First-principles data

At the rVV10 level, trigonal Mo3SSe5 (P3m1, #156) (remark: without LO-TO splitting) shows a highest Γ-point phonon frequency of 352 cm^-1.